Relaxed structures from a DFT study of interstitial H at the coincidence interface of Al-terminated θ-CuAl2(001) with N-terminated WC-type TaN(0001)

They can include metastable forms and reference structures, such as a clean host or a free molecule. Learned potentials proposed many of the starting structures, and made any amorphous part.

A slab (Al70Cu35HN60Ta45), relaxed in r2SCAN with the first 48 atoms held:
211
Lattice="6.0007 6.0007 0 -12.0015 6.0007 0 0 0 35.67" pbc="T T F"
Ta 0.441 1.294 13.439
Ta 2.414 3.296 13.401
Ta -6.003 5.741 13.444
Ta -8.792 6.501 13.379
Ta -3.972 7.672 13.428
Ta -4.737 10.483 13.443
Ta -2.379 2.1 13.466
Ta -5.167 2.895 13.484
Ta -0.363 4.107 13.478
Ta -3.17 4.881 13.535
Ta 4.445 5.267 13.467
Ta 1.62 6.073 13.479
Ta -1.151 6.881 13.515
Ta -6.811 8.509 13.485
Ta -2.006 9.705 13.464
N 0.851 2.896 14.829
N -1.916 3.66 14.823
N -4.884 4.519 14.79
N -7.643 5.353 14.808
N 0.045 5.705 14.819
N -10.351 6.089 14.806
N -2.757 6.54 14.824
N -5.588 7.357 14.766
N 2.057 7.645 14.844
N -8.462 8.091 14.787
N -3.585 9.213 14.848
N -1.157 0.886 14.882
N 2.834 4.846 14.869
N -6.291 10.122 14.871
N -0.752 8.518 15.038
Al -6.489 4.3 15.822
Al -5.239 8.851 15.843
Al -0.708 2.571 15.868
Al 3.184 6.413 15.864
Al -8.789 6.513 15.942
Al -2.411 8.03 15.896
Al -5.866 11.696 15.854
Al 2.431 3.262 15.98
Cu -4.394 6.072 15.993
Al 0.871 7.958 16.275
Cu -2.256 4.601 16.615
Al 0.235 5.35 16.665
Al -6.303 6.619 17.544
Al -4.516 4.263 17.617
Cu -1.063 0.654 17.703
Cu -2.762 2.56 17.84
Cu -3.429 9.233 17.809
Cu -8.434 8.206 17.868
N -1.25 0.968 6.515
N 0.751 2.969 6.51
N -2.046 3.766 6.535
N -4.841 4.563 6.535
N 2.753 4.971 6.513
N -7.643 5.362 6.508
N -0.045 5.766 6.534
N -10.449 6.167 6.499
N -2.842 6.562 6.536
N -5.645 7.365 6.512
N 1.956 7.767 6.533
N -8.447 8.169 6.498
N -0.841 8.562 6.533
N -3.644 9.365 6.512
N -6.45 10.17 6.506
Ta 0.403 1.315 7.564
Ta -2.394 2.114 7.592
Ta -5.192 2.912 7.6
Ta 2.405 3.317 7.561
Ta -0.393 4.114 7.589
Ta -3.191 4.912 7.605
Ta 4.405 5.317 7.573
Ta -5.994 5.714 7.578
Ta 1.607 6.115 7.591
Ta -8.796 6.516 7.553
Ta -1.191 6.912 7.603
Ta -3.994 7.715 7.578
Ta -6.795 8.516 7.566
Ta -1.992 9.714 7.578
Ta -4.796 10.516 7.564
N -1.177 0.893 9.141
N 0.822 2.896 9.135
N 2.827 4.899 9.139
N -7.568 5.285 9.136
N -10.377 6.09 9.124
N -5.571 7.291 9.14
N -8.372 8.095 9.124
N -3.567 9.287 9.14
N -6.373 10.092 9.134
N -1.975 3.694 9.162
N -4.768 4.488 9.163
N 0.027 5.695 9.161
N -2.766 6.486 9.165
N 2.027 7.694 9.161
N -0.768 8.487 9.162
Ta 0.423 1.292 10.541
Ta 2.426 3.294 10.535
Ta -8.775 6.49 10.525
Ta -6.774 8.494 10.546
Ta -4.773 10.489 10.542
Ta -2.374 2.093 10.571
Ta -5.172 2.892 10.581
Ta -0.375 4.093 10.568
Ta -3.172 4.889 10.588
Ta 4.429 5.293 10.554
Ta -5.972 5.692 10.555
Ta 1.628 6.094 10.569
Ta -1.17 6.891 10.585
Ta -3.97 7.686 10.554
Ta -1.968 9.687 10.557
N -1.175 0.89 11.993
N 0.82 2.891 11.978
N -1.98 3.698 12.025
N -4.779 4.498 12.026
N 2.835 4.899 11.992
N -7.58 5.293 11.98
N 0.025 5.701 12.019
N -10.387 6.095 11.968
N -2.763 6.479 12.026
N -5.59 7.309 11.982
N 2.022 7.699 12.018
N -8.379 8.103 11.964
N -0.774 8.499 12.023
N -3.571 9.29 11.986
N -6.373 10.095 11.997
Cu -10.681 7.282 17.728
Cu 2.155 6.402 18.082
Cu -0.388 3.389 18.163
Cu -6.929 3.858 18.215
Cu -3.797 6.687 18.246
Cu -6.064 9.099 18.198
Al -8.784 5.523 18.518
Al 3.874 4.614 18.906
Al -2.345 4.736 19.221
Al -1.69 7.648 19.215
Al -5.494 11.423 19.325
Al 0.283 5.649 19.519
Al 1.73 2.957 19.611
Al -4.431 2.52 19.698
Al -1.493 1.47 19.811
Al -5.576 5.439 19.808
Al -7.312 7.449 19.909
Al -4.369 8.602 19.934
Cu -0.546 3.571 20.621
Cu 2.419 6.34 20.594
Cu -9.596 6.618 20.556
Cu -6.54 3.353 20.677
Cu -3.502 6.405 20.711
Cu -6.497 9.552 20.726
Al -7.62 5.439 21.801
Al 4.486 5.504 21.829
Al 0.414 1.454 21.856
Al -2.675 2.543 21.91
Al -1.503 5.53 21.902
Al -2.569 8.503 21.929
Al -4.491 10.476 21.942
Al -4.524 4.373 22.012
Al 1.459 4.444 21.966
Al -5.652 7.372 22.042
Al 0.395 7.4 21.959
Al -8.632 8.551 22.033
Cu -0.575 3.483 23.024
Cu -6.586 3.474 23.123
Cu -9.595 6.471 23.126
Cu -3.555 6.465 23.106
Cu 2.399 6.46 23.119
Cu -6.554 9.473 23.238
Al -1.587 1.512 24.058
Al 3.329 4.405 24.109
Al -2.637 4.375 24.181
Al -8.602 4.481 24.208
Al 0.326 5.483 24.234
Al -5.693 11.618 24.175
Al -4.617 2.463 24.331
Al 1.442 2.455 24.31
Al -5.593 5.483 24.323
Al -7.602 7.346 24.336
Al -1.575 7.464 24.277
Al -4.51 8.507 24.257
Cu -0.531 3.432 25.511
Cu -3.55 6.5 25.539
Cu -6.64 3.405 25.602
Al 2.542 6.366 25.817
Al -6.681 9.622 25.843
Cu -2.819 2.705 26.131
Al -9.989 6.008 26.231
Cu -5.729 7.359 26.272
Al -0.738 1.046 26.447
Cu 2.924 4.131 26.539
Al -3.151 9.206 26.502
Al -7.335 5.497 26.624
Al -2.008 5.022 26.745
Cu 0.452 5.357 26.738
Cu 1.33 2.344 26.828
Al -4.65 4.451 26.778
Cu -1.474 7.391 26.84
Cu -8.204 7.798 26.797
Cu 0.985 7.87 27.046
H -5.995 10.413 27.259
Al -3.715 6.924 28.033
Al -0.467 3.396 28.225
Al 4.627 5.14 28.311
Al -0.768 9.265 28.266
Al -2.755 1.832 28.52
Al -4.614 10.249 28.522
Al -6.407 8.135 28.646
Al 1.9 5.505 28.712
Al 0.654 0.915 28.793
Al 2.823 2.967 28.849
Al -0.805 6.147 28.924
Al -8.586 6.247 28.93
Al -5.774 5.549 29.12
Al -3.079 4.452 29.246

A slab (Al70Cu35HN60Ta45), relaxed in r2SCAN with the first 48 atoms held:
211
Lattice="6.0007 6.0007 0 -12.0015 6.0007 0 0 0 35.67" pbc="T T F"
Ta 0.441 1.294 13.439
Ta 2.414 3.296 13.401
Ta -6.003 5.741 13.444
Ta -8.792 6.501 13.379
Ta -3.972 7.672 13.428
Ta -4.737 10.483 13.443
Ta -2.379 2.1 13.466
Ta -5.167 2.895 13.484
Ta -0.363 4.107 13.478
Ta -3.17 4.881 13.535
Ta 4.445 5.267 13.467
Ta 1.62 6.073 13.479
Ta -1.151 6.881 13.515
Ta -6.811 8.509 13.485
Ta -2.006 9.705 13.464
N 0.851 2.896 14.829
N -1.916 3.66 14.823
N -4.884 4.519 14.79
N -7.643 5.353 14.808
N 0.045 5.705 14.819
N -10.351 6.089 14.806
N -2.757 6.54 14.824
N -5.588 7.357 14.766
N 2.057 7.645 14.844
N -8.462 8.091 14.787
N -3.585 9.213 14.848
N -1.157 0.886 14.882
N 2.834 4.846 14.869
N -6.291 10.122 14.871
N -0.752 8.518 15.038
Al -6.489 4.3 15.822
Al -5.239 8.851 15.843
Al -0.708 2.571 15.868
Al 3.184 6.413 15.864
Al -8.789 6.513 15.942
Al -2.411 8.03 15.896
Al -5.866 11.696 15.854
Al 2.431 3.262 15.98
Cu -4.394 6.072 15.993
Al 0.871 7.958 16.275
Cu -2.256 4.601 16.615
Al 0.235 5.35 16.665
Al -6.303 6.619 17.544
Al -4.516 4.263 17.617
Cu -1.063 0.654 17.703
Cu -2.762 2.56 17.84
Cu -3.429 9.233 17.809
Cu -8.434 8.206 17.868
N -1.25 0.968 6.515
N 0.751 2.969 6.51
N -2.046 3.766 6.535
N -4.841 4.563 6.535
N 2.753 4.971 6.513
N -7.643 5.362 6.508
N -0.045 5.766 6.534
N -10.449 6.167 6.499
N -2.842 6.562 6.536
N -5.645 7.365 6.512
N 1.956 7.767 6.533
N -8.447 8.169 6.498
N -0.841 8.562 6.533
N -3.644 9.365 6.512
N -6.45 10.17 6.506
Ta 0.403 1.315 7.564
Ta -2.394 2.114 7.592
Ta -5.192 2.912 7.6
Ta 2.405 3.317 7.561
Ta -0.393 4.114 7.589
Ta -3.191 4.912 7.605
Ta 4.405 5.317 7.573
Ta -5.994 5.714 7.578
Ta 1.607 6.115 7.591
Ta -8.796 6.516 7.553
Ta -1.191 6.912 7.603
Ta -3.994 7.715 7.578
Ta -6.795 8.516 7.566
Ta -1.993 9.714 7.578
Ta -4.796 10.515 7.564
N -1.177 0.893 9.141
N 0.822 2.896 9.135
N 2.827 4.899 9.14
N -7.568 5.285 9.136
N -10.377 6.09 9.125
N -5.571 7.291 9.14
N -8.372 8.095 9.125
N -3.567 9.287 9.14
N -6.373 10.092 9.134
N -1.975 3.694 9.162
N -4.768 4.488 9.163
N 0.027 5.695 9.161
N -2.766 6.486 9.165
N 2.027 7.694 9.161
N -0.768 8.487 9.162
Ta 0.423 1.292 10.542
Ta 2.426 3.295 10.535
Ta -8.775 6.49 10.525
Ta -6.774 8.494 10.547
Ta -4.773 10.489 10.542
Ta -2.374 2.093 10.571
Ta -5.172 2.892 10.581
Ta -0.375 4.093 10.568
Ta -3.172 4.889 10.588
Ta 4.429 5.293 10.554
Ta -5.972 5.692 10.555
Ta 1.628 6.094 10.569
Ta -1.17 6.891 10.585
Ta -3.97 7.686 10.554
Ta -1.968 9.687 10.557
N -1.175 0.89 11.993
N 0.82 2.891 11.978
N -1.98 3.698 12.025
N -4.779 4.498 12.026
N 2.835 4.899 11.992
N -7.58 5.293 11.98
N 0.025 5.701 12.019
N -10.387 6.095 11.968
N -2.763 6.479 12.026
N -5.59 7.309 11.982
N 2.022 7.7 12.018
N -8.379 8.103 11.964
N -0.774 8.499 12.023
N -3.571 9.29 11.986
N -6.373 10.095 11.997
Cu -10.683 7.288 17.743
Cu 2.144 6.404 18.078
Cu -0.4 3.399 18.167
Cu -6.927 3.843 18.217
Cu -3.795 6.683 18.249
Cu -6.065 9.093 18.187
Al -8.772 5.52 18.506
Al 3.875 4.622 18.897
Al -2.363 4.723 19.244
Al -1.702 7.649 19.242
Al -5.483 11.408 19.297
Al 0.267 5.655 19.519
Al 1.714 2.987 19.6
Al -4.439 2.53 19.706
Al -1.492 1.488 19.809
Al -5.569 5.431 19.811
Al -7.293 7.44 19.899
Al -4.37 8.589 19.926
Cu -9.596 6.637 20.521
Cu -0.554 3.58 20.64
Cu 2.411 6.347 20.581
Cu -6.551 3.364 20.696
Cu -3.505 6.4 20.732
Cu -6.497 9.558 20.693
Al -7.61 5.449 21.808
Al 4.5 5.521 21.795
Al 0.425 1.478 21.864
Al -2.675 2.553 21.918
Al -1.515 5.522 21.937
Al -2.58 8.492 21.946
Al -4.489 10.473 21.917
Al -4.522 4.38 22.038
Al 1.438 4.451 21.966
Al -5.637 7.367 22.039
Al 0.384 7.403 21.958
Al -8.631 8.571 21.979
Cu -6.591 3.475 23.141
Cu -0.565 3.482 23.067
Cu -9.585 6.476 23.075
Cu -3.558 6.452 23.15
Cu 2.389 6.461 23.09
Cu -6.54 9.478 23.203
Al 3.354 4.413 24.025
Al -1.587 1.497 24.055
Al -5.701 11.618 24.131
Al -2.635 4.382 24.232
Al -8.628 4.482 24.195
Al -7.58 7.377 24.246
Al -4.621 2.444 24.324
Al 1.489 2.427 24.339
Al 0.327 5.463 24.282
Al -1.588 7.458 24.293
Al -4.531 8.5 24.264
Al -5.582 5.472 24.38
Cu -6.619 3.407 25.612
Cu -0.503 3.406 25.573
Cu -3.581 6.515 25.641
Al 2.51 6.321 25.776
Al -6.719 9.725 25.924
Cu -2.806 2.655 26.046
Cu -5.883 7.373 26.189
Cu 2.627 3.965 26.29
Al -10.126 5.742 26.296
Al -0.86 0.864 26.456
Al -3.054 9.144 26.456
Cu -8.39 7.73 26.63
Al -7.404 5.465 26.669
Cu 1.211 2.056 26.823
Cu 0.408 5.371 26.831
Cu -1.442 7.32 26.819
Al -4.668 4.451 26.903
Al -2.069 4.928 26.889
Cu 1.006 7.876 27.02
Al -4.051 7.209 28.065
Al -0.36 3.316 28.26
Al 4.471 4.955 28.314
Al -0.733 9.204 28.283
Al -4.87 9.978 28.255
Al -6.761 8.136 28.527
Al -3.039 2.546 28.56
Al 2.558 3.04 28.716
Al 1.917 5.974 28.69
Al 0.517 0.663 28.817
Al -8.805 6.301 28.852
Al -0.842 6.214 28.966
Al -6.005 5.591 29.183
Al -3.274 5.024 29.479
H 0.598 6.281 29.919
